Simulation summary

r2SCAN+rVV10 predicts that a Mo atom (in Cl2Mo; bonded to 2 Cl, and to 4 Ru of the surface) of the adsorbed product of the step MoCl3* → MoCl2* + Cl* (earlier: MoCl5 dissociates at its bond to Cl, then the fragment gives Cl to the face) on bare Ru(0001) slab (adsorbate coverage of 0.99 per nm²) (remark: the product may have lower forms) has a shortest Mo-Cl bond distance of 2.35 angstrom, a longest Mo–Cl bond length of 2.36 angstrom, a shortest Mo–Ru_surf bond distance of 2.26 angstrom, a d_max(Mo–Ru) to the surface of 3.01 angstrom and a z − z(top heavy atom of the adsorbate-free surface) of 1.8 angstrom. CCSD(T)//ωB97X-D3(BJ) gives gaseous CHBrI2 (name: bromodiiodomethane) a vertical ionization energy of 9.32 eV. CCSD(T)//ωB97X-D3(BJ) gives the gas-phase dissociative ionization e⁻ + GeH3(iPr) → GeH2(iPr) + H⁺ + 2 e⁻ (remark: not checked against measurements) a thermodynamic threshold (T = 0 K) of 17.22 eV. r2SCAN+rVV10 predicts that rutile TiO2 with 1 Al for Ti and 1 F for O in 8 formula units (lowest arrangement found, (101) film clamped to the lattice of SnO2, space group P1, the ideal rutile cell's axes) (remark: not checked against measurements; for one orientation of the dopants) has a unit cell parameter a of 4.737 angstrom, a b-axis lattice constant of 4.747 angstrom, a cell parameter along the c axis of 2.918 angstrom, a V per formula unit of 32.73 Å3 and a maximum lattice angle deviation from 90° of 3.7 degrees. r2SCAN meta-GGA predicts that a Zn atom (bonded to 3 O; 3.51 Å from the defect) at an O vacancy (charge 0; the missing O was bonded to 2 In and 1 Zn; nearest metals Zn at 1.7 Å, In at 1.8 Å, In at 2.2 Å, Zn at 2.7 Å and Zn at 3.1 Å) in a-InGaZnO₄ (remark: not checked against measurements; a learned potential made the glass; with the core hole its sign may differ) has a Zn 1s binding energy shift in the initial-state approximation, relative to the Zn mean in the pristine film of 0.83 eV and a Zn 1s binding energy shift in the initial-state approximation, relative to the same atom without the defect of 0.03 eV. PBE0-D3(BJ)//ωB97X-D3(BJ) gives the gas-phase dissociative ionization e⁻ + GeCl2(OEt) → GeCl(OEt) + Cl⁺ + 2 e⁻ (remark: not checked against measurements) a thermodynamic threshold (T = 0 K) of 14.93 eV. harmonic transition-state theory on r2SCAN+rVV10//rev-vdW-DF2 gives the surface reaction CH₂NH₂* → CH₂NH* + H* on the Al-terminated γ-TiAl(110) surface (remark: the same calculation in rev-vdW-DF2 missed its lab check on barriers; the slab's lower magnetic state isn't used) a log10 of the forward rate constant in s⁻¹ at 200 °C of 3.0, a log10 of the forward rate constant in s⁻¹ at 300 °C of 4.8, a log10 of the forward rate constant in s⁻¹ at 400 °C of 6.0 and a log10 of the reverse rate constant in s⁻¹ at 300 °C, per site at unit coverages of 0.2. PBE0-D3(BJ)/SMD//B3LYP-D4 predicts that the reaction of the F⁻ anion with Si(NH₂)₃–N(CH₃)₂ (model compound for SiCN) that cleaves the Si–N linkage in water (explicit solvation by 3 further H2O, 1 mol dm⁻³ etchant, by an associative mechanism) (remark: this method missed its lab check; in ωB97M-V/SMD it lies below a neighboring minimum, so is no barrier from that side) has a Gibbs energy ΔG of transition state 2 (transfer of hydrogen) relative to the infinitely separated reactants at 25 °C of 49.0 kJ mol⁻¹. DFT-LDA predicts that wz-Al₀.₇₅Sc₀.₂₅N with O impurities on 6.25% of anion lattice sites, compensated by vacancies on 2.08% of cation lattice sites ((0001) film, εxx = εyy = +2%, single SQS cell (Al₃₅Sc₁₂N₄₅O₃)) (remark: the same calculation in r2SCAN+rVV10 missed its lab check) has a thickness-extensional coupling factor squared, k_t² of 28.2 %. RPBE//rev-vdW-DF2 gives N₂ on Si-terminated tetragonal MoSi₂(112) (remark: the same calculation in rev-vdW-DF2 missed its lab check) a chemisorption or physisorption energy (negative if bound) of 0.06 eV and a formation energy relative to NH₃(g) and H₂(g) of 1.67 eV. r2SCAN+rVV10 predicts that the reaction Si-OH + HF → Si-F + H2O of one molecule with one Si-OH bond in amorphous SiO2 with one OH group to six Si (modelled as Si36O75H6) (at one 1.61 Å bond picked as typical, with the attacked Si bonded to 4 O, and the leaving O to 1 H and 1 Si at an angle of 124° to the bond, at the transition state) (remark: the glass is a bond-switching model; the highest of 2 saddles) has an imaginary frequency (rest of the glass fixed) of 412 cm^-1, a distance between the attacked Si and the leaving O of 1.76 angstrom, a Si(attacked)–F(molecule) distance of 2.03 angstrom, an internuclear distance r from the transferred H to the F of the attacking molecule of 1.30 angstrom and a distance of the transferred hydrogen atom from the leaving oxygen atom of 1.09 angstrom. r2SCAN meta-GGA gives the Vac_N–C_N pair in β-Si₃N₄ (charge 0, Cs symmetry, local vibrational mode: the only one, mainly a stretch of Si-C) a proportion of the vibrational mode's kinetic energy localised on the carbon of the defect of 0.73, a mode KE fraction on one Si (1.68 Å from defect C) of 0.18 and an angle between the c axis and the displacement of the defect C atom of 90 degrees. r2SCAN meta-GGA predicts that a Zn atom (bonded to 5 O; 3.75 Å from the defect) at an O vacancy holding two H (charge +2; as one H on metal and a hydroxyl; the missing O was bonded to 2 Ga and 1 Zn; nearest metals Ga at 1.8 Å, Zn at 1.9 Å, Ga at 2.0 Å, Ga at 3.2 Å and Ga at 3.4 Å) in amorphous phase of In-Ga-Zn-O with 1:1:4 cation stoichiometry (remark: not checked against measurements; a learned potential made the glass; without the cell's charged background, about 0.2 eV higher per unit of positive charge; with the core hole its sign may differ) has a Zn 1s binding energy shift in the initial-state approximation, relative to the Zn mean in the pristine film of 0.13 eV and a Zn 1s binding energy shift in the initial-state approximation, relative to the same atom without the defect of 0.03 eV. B3LYP-D4/C-PCM predicts that intermediate 2 of the aqueous Si(NH₂)F₂-NH₂ + HF₂⁻ reaction (silicon nitride cluster model, Si–N cleavage) (3 further explicit waters, etchant at 1 mol/L, associative path; at this point: adduct) has a Si-N bond distance (bond to the leaving group) of 1.940 angstrom. r2SCAN meta-GGA gives a Cuᵢ center in monoclinic HfO₂ (#14) (in the lowest-energy configuration along its migration path) (remark: not checked against measurements) a minimum eigenvalue of the elastic dipole tensor P(q = +1), electron chemical potential at the VBM (positive for a defect that expands the host) of 3.8 eV, a P2 (principal elastic dipole components ordered P1 ≤ P2 ≤ P3, positive = expansive), q = +1, EF = E_VBM of 7.2 eV and a largest elastic dipole eigenvalue at charge +1, Fermi energy at the valence-band maximum (positive if the lattice expands) of 13.4 eV. r2SCAN meta-GGA predicts that a Taᵢ center in c-In₂O₃ (remark: this charge state isn't settled) has a Q_Bader(Ta), q = +5 of 2.91 e.